A Ga atom (bonded to 4 O; 3.96 Å from the defect) at an O vacancy holding one H (charge +1; as H on metal; the missing O was bonded to 2 Ga and 1 Zn; nearest metals Ga at 2.1 Å, Zn at 2.4 Å, Ga at 2.5 Å, Ga at 2.6 Å and Zn at 3.2 Å) in a-Ga-Zn-O (cation ratio Ga:Zn = 2:1) was studied in LAK on r2SCAN geometries (remark: such values missed their lab check; a learned potential made the glass), where its nuclear quadrupole coupling constant C_Q of ⁷¹Ga equals 9.3 MHz. Within RPBE//r2SCAN+rVV10, the reaction O-H* + Ti(NMe2)4 → O-Ti(NMe2)3* + HNMe2 (first ligand exchange) on Si(100)-(2×1) fully terminated by H–Si–Si–OH dimers, all oriented the same way along the row (1.18 nm² surface cell) (remark: not checked against measurements) is found to have a reactant adsorption energy (negative if bound) of 0.95 eV, an energy of reaction ΔE_r (reactants and products both separated) of -0.59 eV, an energy of reaction ΔE_r at the most favourable site studied (reactants and products both separated) of -0.72 eV, a net energy change for adsorption plus surface reaction, starting from separated reactants and excluding product desorption of -0.01 eV and an energy of desorption of the volatile reaction product of -0.58 eV. aqueous acid attack by H₃O⁺ on cluster-modeled InP (In(OH)₂(H₂O)-PH₂) with hydrolytic In-P bond rupture (1 additional explicit water molecule(s), etchant 1 mol/L, hydrolysis pathway) was studied in DLPNO-CCSD(T)/CBS//B3LYP-D4 plus ωB97M-V/SMD solvation (remark: this method missed its lab check; the metal has fewer neighbors than in many solids, so may react far more easily than its film; the metal may hold too few waters; with so few waters the barrier may be far off; ωB97M-V's barriers on metals are below measured ones), where its activation free energy at 25 °C (largest rise from the reactants or any earlier minimum) equals 110.8 kJ mol⁻¹ and its log10 of the pseudo-first-order Eyring rate constant per bond in s⁻¹ at 25 °C and 1 mol/L etchant equals -6.6. Vanadium (V, which isn't a vacancy) on Ti's site in cubic SrTiO3 (space group Pm-3m) was studied in DD-RSH-CAM (remark: a charge may not be stable; this method missed its lab check on levels), where its free-to-bound emission linewidth at 300 K (hole capture in charge state -1) equals 0.79 eV.